Computed values

Compound, System, Functional, Remark, Result
Ru(0001) (clean surface), "reaction HfCl4 → HfCl3* + Cl* at a full inhibitor layer of trimethoxy(propyl)silane (bound by Si(nPr)(OMe)3 → SiC6H15O3* + ½ H2; 1.9 per nm²), less one molecule per cell,, 1.57 nm² cell", r2SCAN+rVV10, -, partial charge of the reacting Hf atom at the transition state from Bader analysis 2.04 e; partial charge of the reacting Cl atom at the transition state from Bader analysis -0.58 e
a-HfO₂ (6.7 OH/nm²), "reaction C4H9S* + H2 → BuSH + H* at a full inhibitor layer of butanethiol (bound by BuSH + OH* → C4H9S* + H2O; 3.3 per nm²), 1.19 nm² cell, gas at 10 Pa", transition-state theory on HSE06-D3(BJ)//r2SCAN+rVV10, r2SCAN+rVV10 missed its lab check on layers' densities and losses; one patch of a glass that a learned potential made, "log10(net TOF / s⁻¹) at 150 °C, without competing reactions -19.9; log10(net TOF / s⁻¹) at 250 °C, without competing reactions -15.1; log10(net TOF / s⁻¹) at 350 °C, without competing reactions -12.1; log10(net TOF / s⁻¹) at 450 °C, without competing reactions -10.0"